| compound | case | method | remark | in-plane surface stress τ in the direction of the 5.29 Å cell vector (positive in tension) [N/m] | surface stress in the in-plane direction orthogonal to the 5.29 Å edge of the surface cell (positive values tensile) [N/m] | abs. shear surface stress (along the 5.29 Å cell axis) [N/m] |
|---|---|---|---|---|---|---|
| unsupported (110) nanosheet comprising 5 cationic layers of m-ZrO₂ (P21/c) | pristine surface | r2SCAN+rVV10 | not checked against measurements | -0.41 | 4.04 | 0.15 |